{"formula": "IrAl3", "sg": "C2/m", "xc": "DFT (PBEsol)", "DOS within ~0.2 eV of E_F [states/eV per atom]": 0.307, "⟨v_F⟩ [10⁵ m/s]": 5.911}
{"formula": "YPt2Si2", "sg": "P4/nmm, tetragonal", "xc": "DFT (LDA)", "DOS within ~0.2 eV of E_F [states/eV per atom]": 0.498}
{"formula": "zirconium diselenide", "sg": "P6_3/mmc, hexagonal", "xc": "DFT (LDA)", "remark": "doubtful", "DOS within ~0.2 eV of E_F [states/eV per atom]": 0.253}
{"formula": "MnP-type nickel germanide", "case": "(100) surface plane, t_film = 8.1 Å", "xc": "DFT (PBE)", "DOS within ~0.2 eV of E_F [states/eV per atom]": 0.583}
{"formula": "Ga3NAs2", "sg": "Imm2, orthorhombic", "xc": "r2SCAN+D4", "DOS within ~0.2 eV of E_F [states/eV per atom]": 0.017}
{"formula": "titanium monosilicide", "case": "(010) film, approx. thickness 10 Å, Hf instead of the outermost Ti", "xc": "SCAN", "DOS within ~0.2 eV of E_F [states/eV per atom]": 0.489}
{"formula": "CuSn3O4", "sg": "Pmm2", "case": "sheet, 2 layers", "xc": "DFT (LDA)", "DOS within ~0.2 eV of E_F [states/eV per atom]": 0.225}
{"formula": "Ir3Pt", "sg": "P63/mmc", "case": "(0001) surface, 9.0 Å film", "xc": "DFT (PBEsol)", "remark": "doubtful", "DOS within ~0.2 eV of E_F [states/eV per atom]": 1.642}
{"formula": "PtSeTe", "sg": "P3m1, trigonal", "case": "sheet, 3 layers thick", "xc": "rev-vdW-DF2", "DOS within ~0.2 eV of E_F [states/eV per atom]": 0.302}
{"formula": "Pd", "sg": "Fm-3m", "case": "(110) surface, 12.3 Å film", "xc": "DFT (PBEsol)", "DOS within ~0.2 eV of E_F [states/eV per atom]": 2.258}
{"formula": "WC-type tungsten mononitride", "xc": "DFT (PBEsol)", "DOS within ~0.2 eV of E_F [states/eV per atom]": 0.512, "⟨v_F⟩ [10⁵ m/s]": 7.103}
{"formula": "WTiN2", "sg": "P-3m1", "xc": "DFT (PBE)", "DOS within ~0.2 eV of E_F [states/eV per atom]": 0.224}
{"formula": "NbP", "sg": "P-6m2", "case": "(11-20) surface, 8.2 Å film", "xc": "DFT (LDA)", "DOS within ~0.2 eV of E_F [states/eV per atom]": 0.552}
{"formula": "NiPt", "case": "(110) film, about 12 Å thick ({100} on the underlying cubic axes), with Cu for the outermost Pt", "xc": "DFT (LDA)", "DOS within ~0.2 eV of E_F [states/eV per atom]": 1.657, "spin polarisation near the Fermi level [%]": -53.36, "highest spin magnetic moment among all atomic sites [μB]": 0.702}
{"formula": "InPbTe2", "case": "(110) film, slab thickness ca. 13 Å, Miller indices {100} referred to the underlying cubic lattice", "xc": "WC", "remark": "doubtful", "DOS within ~0.2 eV of E_F [states/eV per atom]": 0.353}
{"formula": "AlCu", "sg": "C2/m, monoclinic", "case": "(100) surface plane, t_film = 8.6 Å", "xc": "DFT (PBE)", "DOS within ~0.2 eV of E_F [states/eV per atom]": 0.301}
{"formula": "WSiC2", "sg": "P3m1, trigonal", "case": "(11-20) surface plane, t_film = 4.6 Å", "xc": "DFT (PBE)", "DOS within ~0.2 eV of E_F [states/eV per atom]": 0.428}
{"formula": "MnP-type NiSi", "sg": "Pnma", "xc": "RPBE", "DOS within ~0.2 eV of E_F [states/eV per atom]": 0.267}
{"formula": "simple cubic germanium", "case": "(001) surface plane, t_film = 13.5 Å", "xc": "RPBE", "DOS within ~0.2 eV of E_F [states/eV per atom]": 0.630}
{"formula": "α-iron", "xc": "AM05", "DOS within ~0.2 eV of E_F [states/eV per atom]": 0.933, "⟨v_F⟩ [10⁵ m/s]": 4.088, "spin polarisation near the Fermi level [%]": 47.02, "highest spin magnetic moment among all atomic sites [μB]": 2.163, "lab value": "ordered moment = 2.18 μB (for Fe, spin moment, 3d plus 4s, neutron diffraction)"}
{"formula": "AuIn4", "sg": "C2/m, monoclinic", "case": "(100) surface plane, t_film = 9.2 Å", "xc": "r2SCAN+rVV10", "DOS within ~0.2 eV of E_F [states/eV per atom]": 0.407}
{"formula": "L12 Pt3Zn", "sg": "Pm-3m, cubic", "case": "(111) surface plane, t_film = 4.5 Å", "xc": "DFT (LDA)", "DOS within ~0.2 eV of E_F [states/eV per atom]": 1.017}
{"formula": "platinum ditelluride", "case": "(10-10) film, ≈14-Å-thick layer", "xc": "DFT (PBEsol)", "remark": "doubtful", "DOS within ~0.2 eV of E_F [states/eV per atom]": 0.361}
{"formula": "RuNiCu", "sg": "I4mm, tetragonal", "case": "(110) surface plane, t_film = 9.1 Å", "xc": "DFT (PBE)", "DOS within ~0.2 eV of E_F [states/eV per atom]": 1.472}
{"formula": "TiTaCN", "sg": "R3m, rhombohedral", "xc": "DFT (PBE)", "DOS within ~0.2 eV of E_F [states/eV per atom]": 0.326, "⟨v_F⟩ [10⁵ m/s]": 6.864}
{"formula": "B33 HfNi", "case": "(010) surface plane, t_film = 4.9 Å", "xc": "DFT (PBEsol)", "DOS within ~0.2 eV of E_F [states/eV per atom]": 0.903}
{"formula": "ReWS4", "sg": "Pm, monoclinic", "xc": "DFT (LDA)", "DOS within ~0.2 eV of E_F [states/eV per atom]": 0.441}
{"formula": "CoCuSi2", "sg": "Pmc2_1, orthorhombic", "case": "(010) surface plane, t_film = 16.9 Å", "xc": "DFT (PBE)", "DOS within ~0.2 eV of E_F [states/eV per atom]": 0.431}
{"formula": "Fe2PtNi", "sg": "Pmmm, orthorhombic", "case": "(110) surface plane, t_film = 6.3 Å", "xc": "DFT (PBEsol)", "DOS within ~0.2 eV of E_F [states/eV per atom]": 0.862, "spin polarisation near the Fermi level [%]": -66.86, "highest spin magnetic moment among all atomic sites [μB]": 2.854}
{"formula": "D019 WIr3", "sg": "P6_3/mmc, hexagonal", "case": "(0001) surface plane, t_film = 11.0 Å", "xc": "DFT (PBEsol)", "DOS within ~0.2 eV of E_F [states/eV per atom]": 0.665}
{"formula": "VWCN", "sg": "R3m", "xc": "r2SCAN+rVV10", "DOS within ~0.2 eV of E_F [states/eV per atom]": 0.424, "⟨v_F⟩ [10⁵ m/s]": 4.722}
{"formula": "C54-titanium disilicide", "case": "(001) surface plane, t_film = 10.6 Å", "xc": "DFT (PBE)", "DOS within ~0.2 eV of E_F [states/eV per atom]": 0.586}